## L10 NiPt (space group P4/mmm)
r²SCAN results
remark: without LO-TO splitting
top optical phonon: 235 cm⁻¹

## GaAlNP (space group P3m1)
SOGGA11 results
remark: without LO-TO splitting
top optical phonon: 705 cm⁻¹